First-principles data

Formula; Space group; Case; Theory; Result
ordered In0.75Al0.25P0.5Sb0.5; Cmm2; Sn(Sb) center, substituted fraction x = 1/8; GGA-PBEsol; calculated gap between filled and empty levels 0.000 eV
Ag2Al3Ni; P-6m2; neutral Al(i) center, supercell of 24 atoms; r²SCAN; density of states within about 0.4 eV of the Fermi level 0.317 states/eV per atom